| Formula | Symmetry | System | Functional | Result |
|---|---|---|---|---|
| BaPtZn | P-6m2 | - | PBEsol | mean density of states in a window of roughly ±0.2 eV centred on E_F 0.370 states/eV per atom; mean Fermi speed 5.329 10⁵ m/s; Voigt–Reuss–Hill shear modulus 20.21 GPa; E_Hill 54.52 GPa; C11 102.8 GPa; C12 72.22 GPa |
| TiTa2W3 | P4/mmm | - | r2SCAN | mean density of states in a window of roughly ±0.2 eV centred on E_F 1.027 states/eV per atom; Drude plasma energy ħω_p averaged over directions 7.355 eV; Drude plasma frequency for light polarized in the basal plane 7.620 eV; Drude plasma energy ħω_p along the c axis 6.795 eV; orientation-averaged ρλ product 5.639 10⁻¹⁶ Ω m²; ab-plane ρ × λ 5.129 10⁻¹⁶ Ω m² |
| rock-salt ZrN | Fm-3m | +1.5% uniaxial strain along [111] | HSE06 | mean density of states in a window of roughly ±0.2 eV centred on E_F 0.285 states/eV per atom; mean Fermi speed 11.62 10⁵ m/s |
| PbGe5 | P3m1 | - | revTPSS | mean density of states in a window of roughly ±0.2 eV centred on E_F 0.118 states/eV per atom |
| YPd2Ge2 | I4/mmm | under uniaxial strain of +1% in the [100] direction | vdW-DF-C09 | mean density of states in a window of roughly ±0.2 eV centred on E_F 0.499 states/eV per atom; E(ε) − E(0) 0.220 meV/atom; σ_uniaxial (tensile > 0) 0.849 GPa |
| CaAuZn2Si | I4mm | - | rMS-RPBEl | mean density of states in a window of roughly ±0.2 eV centred on E_F 0.307 states/eV per atom |
| ordered Hf0.5Zr0.5Cu | P4mm | - | HSE06 | mean density of states in a window of roughly ±0.2 eV centred on E_F 0.474 states/eV per atom; mean Fermi speed 5.440 10⁵ m/s |
| V2MoAu | P4/mmm | - | PBEsol | mean density of states in a window of roughly ±0.2 eV centred on E_F 1.106 states/eV per atom; mean Fermi speed 2.711 10⁵ m/s; Voigt–Reuss–Hill shear modulus 71.55 GPa; E_Hill 193.1 GPa; C11 313.8 GPa; C12 178.3 GPa |